Simulation summary

With PET-OMat-S (machine-learned potential), we obtain for RuIrNi2Al5 in #25 a softest optical mode frequency at q = 0 (negative if unstable) of -143.1 cm⁻¹.
With Stillinger-Weber (force field), we obtain for an ultrathin sheet of ordered W0.5Mo0.5Se2 (uniaxial strain of +0.75% in the sheet plane, transverse to the shortest primitive vector) an energy difference ΔE with respect to the unstrained lattice of 0.622 meV atom⁻¹ and a uniaxial stress as force per unit width (positive for tension) of 0.848 N/m.
With PBE+D3(BJ), we obtain for zirconium disulfide in #164 (-1% (0001) biaxial strain) a lattice strain perpendicular to the (0001) planes of 0.382 %.
Calculations on zinc-blende GaAs in F-43m (-1% uniaxial strain along [111]) with DFT-PBEsol yield an energy difference ΔE with respect to the unstrained lattice of 1.034 meV atom⁻¹ and a uniaxial stress (+ tensile, − compressive) of -1.336 GPa.
With DFT (LDA), we obtain for Ta5N6 in #193 (remark: doubtful) a DOS within ~0.4 eV of EF of 0.276 states/eV per atom.
With rev-vdW-DF2, we obtain for Au2In in I4/mmm a DOS within ~0.2 eV of EF of 0.340 states/eV per atom.
Calculations on HfGe2SiO8 in #6 (biaxially strained by +1.6% in the (001) plane, cell otherwise fixed) with r²SCAN+rVV10 (remark: doubtful: it includes the strain energy of another functional's geometry) yield an energy difference ΔE with respect to the unstrained lattice of 15.24 meV atom⁻¹.
Calculations on CdSiN2 in R3m (-1% biaxial strain in the (0001) plane) with PET-MAD-S 1.6 (machine-learned potential) yield a softest optical mode frequency at q = 0 (negative if unstable) of 125.0 cm⁻¹.